tetragonal Cu2ZnSiTe4 (103)/tetragonal CuInSe2 (103), lattice match 2 was studied in r2SCAN+rVV10 with HSE06 band edges, where its valence-band edge of the film above that of the substrate equals 0.458 eV and its conduction-band edge of the film above that of the substrate equals 0.595 eV.
Within r2SCAN+rVV10 with HSE06 band edges, cubic CoAl2O4 (110)/tetragonal AlGaAs2 (112) [zincblende (110)] is found to have a valence-band edge of the film above that of the substrate of -2.08 eV and a conduction-band edge of the film above that of the substrate of 1.25 eV.